Calculated properties

With transition-state theory on optB88-vdW//r2SCAN+rVV10, we obtain for the reaction NH2* + HexSH → C6H13S* + NH3 (HexSH = hexanethiol) on a-Si₃N₄ surface bearing 4.3 NH₂ groups and 4.3 NH groups per nm² (1.16 nm² cell, gas at 10 Pa) (remark: r2SCAN+rVV10 missed its lab check on sticking probabilities; a higher saddle may lie on the way; its edge-sharing tetrahedra may be unusually reactive; one patch of a glass that a learned potential made; the slab has a lower form) an Arrhenius activation energy for reaction from the adsorbed state (250 °C) of 1.04 eV, a decadic logarithm of the rate coefficient in s⁻¹ for reaction out of the adsorbed state at 250 °C of 1.5, a lg(k_rev/s⁻¹), T = 250 °C of 10.7 and a log10 of the reaction probability at 250 °C of -7.4.